First-principles data

According to PET-MAD, by classical dynamics at 300 K, Hf4Pd (space group I4/mmm) (temperature: 1200) has a linear thermal expansion at 300 K in dynamics under a universal potential of 9.3 10⁻⁶/K.